DFT results

With RPBE at r2SCAN's lattice, we obtain for interstitial N next to interstitial O in diamond cubic Si in Fd-3m (charge +1, Cs symmetry, local vibrational mode: the highest of 6) a harmonic wavenumber (64-site cell, one k-point) of 981 cm-1.